At the PBE level, HoAl (Pbcm) shows a bulk modulus of 66 GPa.